DFT results

AgAl₃S₅ (silver aluminum sulfide) (space group P1) by DFT-HSE06 => computed bandgap 3.83 eV